| Compound | Space group | System | Functional | Remark | Result |
|---|---|---|---|---|---|
| TiTaAl2 | C2/m | neutral Ti vacancy (next to 8 Al, 2 Ta and 2 Ti), 36-atom cell | LDA | - | near-Fermi-level density of states (DOS, window half-width ≈ 0.4 eV) 0.638 states/eV per atom |
| AgAl6 | C2/m | Mg substituting for Ag, 1 in 4 | PBEsol | doubtful | near-Fermi-level density of states (DOS, window half-width ≈ 0.4 eV) 0.381 states/eV per atom |
| hcp Co | - | Mn_Co defect, on 1 of 36 sublattice sites | WC | - | near-Fermi-level density of states (DOS, window half-width ≈ 0.4 eV) 1.111 states/eV per atom; DOS spin polarization near EF -29.77 %; largest single-site spin moment (m_max) 2.093 μ_B |
| TiHfCN | R3m | - | LDA | - | near-Fermi-level density of states (DOS, window half-width ≈ 0.4 eV) 0.305 states/eV per atom |